Calculated properties

1. Mn3MoO6 [R3], start: HSE06: G0W0@HSE06 band gap by G0W0 from HSE06 2.18 eV, least direct gap within one spin by G0W0 from HSE06 2.24 eV, splitting of the conduction edge between the spins by G0W0 from HSE06 0.17 eV, splitting of the valence edge between the spins by G0W0 from HSE06 0.35 eV
2. Ag2RuCO2F6 [P-1, No. 2], start: HSE06: G0W0@HSE06 band gap by G0W0 from HSE06 4.31 eV, least direct gap within one spin by G0W0 from HSE06 4.31 eV, splitting of the conduction edge between the spins by G0W0 from HSE06 1.46 eV, splitting of the valence edge between the spins by G0W0 from HSE06 0.70 eV